Calculated properties

Crystal, Symmetry, Method, Compression modulus [GPa]
AlMn2ScAs, I4mm, SevenNet-0 (machine-learned potential), 83